DFT results

Within r²SCAN, ordered Ba₀.₅Sr₀.₅O (R3̄m, rhombohedral) is found to have a bulk over shear modulus of 1.81, a longitudinal sound speed of 5.10 km/s, a transverse sound speed of 2.88 km/s, a mean sound speed of 3.20 km/s, a Debye temperature of 356 K and a minimum lattice thermal conductivity of 0.84 W/(m K).
Within r²SCAN, Ba₇Ga(BO₃)₆ (R3̄, rhombohedral) (remark: metallic, and in good metals electrons carry most of the heat) is found to have a bulk over shear modulus of 2.54, a longitudinal sound speed of 4.63 km/s, a transverse sound speed of 2.35 km/s, a mean sound speed of 2.64 km/s, a Debye temperature of 321 K and a minimum lattice thermal conductivity of 0.87 W/(m K).
C₉H₈ClCoN₃O₃ (Cc, monoclinic) was studied in r2SCAN+rVV10, where its bulk over shear modulus equals 2.46, its longitudinal sound speed equals 4.63 km/s, its transverse sound speed equals 2.38 km/s, its mean sound speed equals 2.66 km/s, its Debye temperature equals 358 K and its minimum lattice thermal conductivity equals 1.1 W/(m K).
CrRh₇ (Fm3̄m, cubic) was studied in r²SCAN (remark: metallic, and in good metals electrons carry most of the heat), where its bulk over shear modulus equals 1.67, its longitudinal sound speed equals 6.29 km/s, its transverse sound speed equals 3.63 km/s, its mean sound speed equals 4.03 km/s, its Debye temperature equals 502 K and its minimum lattice thermal conductivity equals 1.3 W/(m K).
SrMn₂C₂ (I4/mmm, tetragonal) was studied in r²SCAN (remark: metallic, and in good metals electrons carry most of the heat), where its bulk over shear modulus equals 1.84, its longitudinal sound speed equals 6.16 km/s, its transverse sound speed equals 3.46 km/s, its mean sound speed equals 3.85 km/s, its Debye temperature equals 481 K and its minimum lattice thermal conductivity equals 1.3 W/(m K).
Within r²SCAN, CuAuGa₂O₄ (P6̄m2, hexagonal) is found to have a bulk over shear modulus of 2.81, a longitudinal sound speed of 5.57 km/s, a transverse sound speed of 2.74 km/s, a mean sound speed of 3.07 km/s, a Debye temperature of 406 K and a minimum lattice thermal conductivity of 1.2 W/(m K).
Within r2SCAN+rVV10, La₆Bi₃Sb₂Se (C2/m, monoclinic) (remark: metallic, and in good metals electrons carry most of the heat) is found to have a bulk over shear modulus of 1.74, a longitudinal sound speed of 3.77 km/s, a transverse sound speed of 2.15 km/s, a mean sound speed of 2.39 km/s, a Debye temperature of 219 K and a minimum lattice thermal conductivity of 0.42 W/(m K).
Sr₃Ir₂Ge₄ (C2/m, monoclinic) was studied in r²SCAN (remark: metallic, and in good metals electrons carry most of the heat), where its bulk over shear modulus equals 1.88, its longitudinal sound speed equals 3.90 km/s, its transverse sound speed equals 2.17 km/s, its mean sound speed equals 2.42 km/s, its Debye temperature equals 253 K and its minimum lattice thermal conductivity equals 0.56 W/(m K).
Within r²SCAN, TiMoSn (I4/mmm, tetragonal) (remark: metallic, and in good metals electrons carry most of the heat) is found to have a bulk over shear modulus of 2.88, a longitudinal sound speed of 4.93 km/s, a transverse sound speed of 2.40 km/s, a mean sound speed of 2.70 km/s, a Debye temperature of 301 K and a minimum lattice thermal conductivity of 0.76 W/(m K).
Ni₂CuB (C2/m, monoclinic) was studied in r²SCAN (remark: metallic, and in good metals electrons carry most of the heat), where its bulk over shear modulus equals 2.89, its longitudinal sound speed equals 6.04 km/s, its transverse sound speed equals 2.94 km/s, its mean sound speed equals 3.30 km/s, its Debye temperature equals 464 K and its minimum lattice thermal conductivity equals 1.5 W/(m K).
Within r²SCAN, Ti₂CoNiIr₂Ga₂ (P4̄m2, tetragonal) (remark: metallic, and in good metals electrons carry most of the heat) is found to have a bulk over shear modulus of 3.28, a longitudinal sound speed of 5.13 km/s, a transverse sound speed of 2.39 km/s, a mean sound speed of 2.69 km/s, a Debye temperature of 336 K and a minimum lattice thermal conductivity of 0.97 W/(m K).
Within r2SCAN+U, ZnFeO(AsO₄) (P2₁2₁2₁, orthorhombic) is found to have a bulk over shear modulus of 1.62, a longitudinal sound speed of 5.33 km/s, a transverse sound speed of 3.10 km/s, a mean sound speed of 3.44 km/s, a Debye temperature of 439 K and a minimum lattice thermal conductivity of 1.2 W/(m K).
Within r²SCAN, copper selenite (CuSeO₃) (Pbca, orthorhombic) is found to have a bulk over shear modulus of 1.95, a longitudinal sound speed of 4.65 km/s, a transverse sound speed of 2.57 km/s, a mean sound speed of 2.86 km/s, a Debye temperature of 363 K and a minimum lattice thermal conductivity of 0.99 W/(m K).
Zn₂Ga₂Sn (I4/mmm, tetragonal) was studied in r²SCAN (remark: metallic, and in good metals electrons carry most of the heat), where its bulk over shear modulus equals 3.52, its longitudinal sound speed equals 3.58 km/s, its transverse sound speed equals 1.63 km/s, its mean sound speed equals 1.83 km/s, its Debye temperature equals 206 K and its minimum lattice thermal conductivity equals 0.54 W/(m K).
Within r²SCAN, Ba₃CaPd (Pm3̄m, cubic) (remark: metallic, and in good metals electrons carry most of the heat) is found to have a bulk over shear modulus of 1.73, a longitudinal sound speed of 2.87 km/s, a transverse sound speed of 1.64 km/s, a mean sound speed of 1.82 km/s, a Debye temperature of 146 K and a minimum lattice thermal conductivity of 0.25 W/(m K).
Within r²SCAN, Mg₆Bi₂N (Fm3̄m, cubic) (remark: metallic, and in good metals electrons carry most of the heat) is found to have a bulk over shear modulus of 9.29, a longitudinal sound speed of 3.40 km/s, a transverse sound speed of 1.04 km/s, a mean sound speed of 1.19 km/s, a Debye temperature of 129 K and a minimum lattice thermal conductivity of 0.41 W/(m K).
Within r²SCAN, RbK₂TcO₄ (I4̄2m, tetragonal) is found to have a bulk over shear modulus of 2.91, a longitudinal sound speed of 3.78 km/s, a transverse sound speed of 1.83 km/s, a mean sound speed of 2.06 km/s, a Debye temperature of 229 K and a minimum lattice thermal conductivity of 0.58 W/(m K).
Ca5TeSe4 (I4/m) was studied in r2SCAN+rVV10, where its bulk over shear modulus equals 1.47, its longitudinal sound speed equals 4.95 km/s, its transverse sound speed equals 2.96 km/s, its mean sound speed equals 3.27 km/s, its Debye temperature equals 325 K and its minimum lattice thermal conductivity equals 0.67 W/(m K).
Within r²SCAN, Bi₅In₂O₁₂ (C2/m, monoclinic) (remark: metallic, and in good metals electrons carry most of the heat) is found to have a bulk over shear modulus of 3.27, a longitudinal sound speed of 4.25 km/s, a transverse sound speed of 1.98 km/s, a mean sound speed of 2.23 km/s, a Debye temperature of 273 K and a minimum lattice thermal conductivity of 0.77 W/(m K).
Within r2SCAN+rVV10, Ti3SbS8 (R-3m) (remark: metallic, and in good metals electrons carry most of the heat) is found to have a bulk over shear modulus of 1.77, a longitudinal sound speed of 4.42 km/s, a transverse sound speed of 2.51 km/s, a mean sound speed of 2.79 km/s, a Debye temperature of 300 K and a minimum lattice thermal conductivity of 0.69 W/(m K).
TiIrBi (F4̄3m, cubic) was studied in r²SCAN, where its bulk over shear modulus equals 2.92, its longitudinal sound speed equals 4.27 km/s, its transverse sound speed equals 2.07 km/s, its mean sound speed equals 2.32 km/s, its Debye temperature equals 253 K and its minimum lattice thermal conductivity equals 0.62 W/(m K).
Within r²SCAN, TaNb₆Ge (R3̄m, rhombohedral) (remark: metallic, and in good metals electrons carry most of the heat) is found to have a bulk over shear modulus of 3.98, a longitudinal sound speed of 5.01 km/s, a transverse sound speed of 2.17 km/s, a mean sound speed of 2.45 km/s, a Debye temperature of 281 K and a minimum lattice thermal conductivity of 0.77 W/(m K).
Ca₆Co₃ScO₁₂ (C2, monoclinic) was studied in r2SCAN+U, where its bulk over shear modulus equals 1.84, its longitudinal sound speed equals 7.52 km/s, its transverse sound speed equals 4.23 km/s, its mean sound speed equals 4.70 km/s, its Debye temperature equals 623 K and its minimum lattice thermal conductivity equals 1.8 W/(m K).
Within r²SCAN, Lu₃Cu₃Ga₈ (Immm, orthorhombic) (remark: metallic, and in good metals electrons carry most of the heat) is found to have a bulk over shear modulus of 1.85, a longitudinal sound speed of 4.31 km/s, a transverse sound speed of 2.42 km/s, a mean sound speed of 2.69 km/s, a Debye temperature of 314 K and a minimum lattice thermal conductivity of 0.78 W/(m K).
fergusonite cerium niobate was studied in r2SCAN+U, where its bulk over shear modulus equals 2.55, its longitudinal sound speed equals 5.44 km/s, its transverse sound speed equals 2.76 km/s, its mean sound speed equals 3.09 km/s, its Debye temperature equals 385 K and its minimum lattice thermal conductivity equals 1.1 W/(m K).
MgAg6Zn5 (Immm) was studied in r²SCAN (remark: metallic, and in good metals electrons carry most of the heat), where its bulk over shear modulus equals 3.61, its longitudinal sound speed equals 3.95 km/s, its transverse sound speed equals 1.78 km/s, its mean sound speed equals 2.01 km/s, its Debye temperature equals 238 K and its minimum lattice thermal conductivity equals 0.66 W/(m K).
Zr₄BiAs₂P (P6̄m2, hexagonal) was studied in r²SCAN (remark: metallic, and in good metals electrons carry most of the heat), where its bulk over shear modulus equals 1.77, its longitudinal sound speed equals 5.33 km/s, its transverse sound speed equals 3.02 km/s, its mean sound speed equals 3.36 km/s, its Debye temperature equals 361 K and its minimum lattice thermal conductivity equals 0.82 W/(m K).
Within r²SCAN, Mg₄In₂Sn₃ (P1̄, triclinic) (remark: metallic, and in good metals electrons carry most of the heat) is found to have a bulk over shear modulus of 3.41, a longitudinal sound speed of 3.55 km/s, a transverse sound speed of 1.63 km/s, a mean sound speed of 1.84 km/s, a Debye temperature of 190 K and a minimum lattice thermal conductivity of 0.46 W/(m K).
Within r²SCAN, Zr₂TiN₂ (C2/m, monoclinic) (remark: metallic, and in good metals electrons carry most of the heat) is found to have a bulk over shear modulus of 1.66, a longitudinal sound speed of 7.60 km/s, a transverse sound speed of 4.39 km/s, a mean sound speed of 4.88 km/s, a Debye temperature of 610 K and a minimum lattice thermal conductivity of 1.6 W/(m K).
Hf₂MnCoIr₂Al₂ (P4̄m2, tetragonal) was studied in r²SCAN (remark: metallic, and in good metals electrons carry most of the heat), where its bulk over shear modulus equals 2.26, its longitudinal sound speed equals 4.75 km/s, its transverse sound speed equals 2.51 km/s, its mean sound speed equals 2.80 km/s, its Debye temperature equals 336 K and its minimum lattice thermal conductivity equals 0.88 W/(m K).
Ga2CrVO6 (R3) was studied in r2SCAN+U, where its bulk over shear modulus equals 3.00, its longitudinal sound speed equals 7.62 km/s, its transverse sound speed equals 3.66 km/s, its mean sound speed equals 4.11 km/s, its Debye temperature equals 571 K and its minimum lattice thermal conductivity equals 1.8 W/(m K).
Ca2In (P63/mmc) was studied in r²SCAN (remark: metallic, and in good metals electrons carry most of the heat), where its bulk over shear modulus equals 2.17, its longitudinal sound speed equals 3.82 km/s, its transverse sound speed equals 2.04 km/s, its mean sound speed equals 2.28 km/s, its Debye temperature equals 214 K and its minimum lattice thermal conductivity equals 0.44 W/(m K).